Computed values

crystal  system  functional  remark  reaction energy from separated reactants to separated products [eV]
trivalent carbon defect bonded to three silicon atoms near the interface of SiO2 on the polar faces of 4H-SiC  0.8 Å into the 4H-SiC from interface 2, the C face, (000-1), of 4H-SiC against SiO2, total charge 0, reaction: C• + H2 → C-H + H  r2SCAN meta-GGA  one path at one site in one model; the same calculation in HSE06 missed its lab check  0.39
an As dangling bond (backed by one As, one Ga and one In) near the interface of Al2O3 on As-terminated In0.5Ga0.5As(001)  1.4 Å into the In0.5Ga0.5As from interface 2, the lower As-terminated (001) face of In0.5Ga0.5As against Al2O3, total charge 0, reaction: As• + HCl → As-Cl + H  HISS  one path at one site in one model; the dangling bond's spin starts on another atom; not checked against measurements  1.93
Ge3≡Ge• dangling bond near the GeO2/Ge(111) interface  1.0 Å into the Ge from interface 1, total charge 0, reaction: Ge• + H2 → Ge-H + H  r²SCAN+rVV10  one path at one site in one model; may include a change elsewhere in the stack; not checked against measurements  1.56
twofold-coordinated N with a dangling bond (bonded to two Si) near Si3N4/Al0.25Ga0.75N interfaces on polar Al0.25Ga0.75N faces  5.5 Å into the amorphous Si3N4 from interface 1, the metal face, (0001), of Al0.25Ga0.75N against Si3N4, total charge 0, reaction: N• + H2 → N-H + H  r2SCAN meta-GGA  one path at one site in one model; not checked against measurements  0.03
Si3≡Si• dangling bond near the HfO2/Si(001) interface  0.7 Å into the Si from interface 2, the lower (001) face of Si against HfO2, total charge 0, reaction: Si• + HCl → Si-Cl + H  HISS  one path at one site in one model; the bonds that change differ from those named; an end point may not be fully relaxed; not checked against measurements  0.25
•N≡Ga3 center near the Si3N4 interface with polar GaN surfaces  0.8 Å into the GaN from interface 2, the N face, (000-1), of GaN against Si3N4, total charge 0, reaction: N• + H2 → N-H + H  r²SCAN+rVV10  one path at one site in one model; not checked against measurements  -0.21
trivalent Si center back-bonded to two Si atoms and one O atom near the Si(001)/SiO2 interface  1.2 Å into the Si from interface 1, total charge 0, reaction: Si• + H2 → Si-H + H  HSE06 hybrid DFT  one path at one site in one model; this method missed its lab check  0.90
Si4O5N2 on Si(001)  Si dangling bond (backed by three Si, a model of the Pb1 centre) near the interface, 1.0 Å into the Si from interface 2, total charge 0, reaction: Si• + H2 → Si-H + H  HSE06 hybrid DFT  one path at one site in one model; this method missed its lab check  1.20
a Ga dangling bond (backed by three N) near the interface of SiO2 on the polar faces of GaN  0.7 Å into the GaN from interface 1, the Ga face, (0001), of GaN against SiO2, total charge 0, reaction: Ga• + HCl → Ga-Cl + H  RPBE  one path at one site in one model; an end point may not be fully relaxed; not checked against measurements  1.44
a Ge dangling bond (backed by two Ge and one O) near the interface of HfO2 on Ge(001)  0.4 Å into the Ge from interface 2, the lower (001) face of Ge against HfO2, total charge 0, reaction: Ge• + H2 → Ge-H + H  HSE06 hybrid DFT  one path at one site in one model; not checked against measurements  1.50
a Ge dangling bond (backed by two Si and one Ge) near the interface of SiO2 on relaxed Si0.5Ge0.5(001)  0.9 Å into the Si0.5Ge0.5 from interface 1, total charge 0, reaction: Ge• + H2 → Ge-H + H  r2SCAN meta-GGA  one path at one site in one model; the same calculation in HSE06 missed its lab check  1.37
dangling bond on a silicon atom with two Si and one O nearest neighbors, in the vicinity of the interface of the Si(001)/SiO2/HfO2 stack  0.5 Å into the Si from interface 4, the lower (001) face of Si against SiO2, total charge 0, reaction: Si• + H2 → Si-H + H  LC-ωPBE  one path at one site in one model; the same calculation in HSE06 missed its lab check  0.79